Compound	Space group	Functional	Remark	E_f [eV atom⁻¹]
CdThF6	Fm-3m, cubic	r2SCAN+D3(BJ)	-	-3.58
HgWN2	P63/mmc	LDA	doubtful: it includes the strain energy of another functional's geometry	-0.47
ordered Ga0.25Al0.75Sb0.25As0.75	P3m1, trigonal	r2SCAN	-	-0.45
WMoTiC3	P-6	revTPSS	doubtful: it includes the strain energy of another functional's geometry	-0.20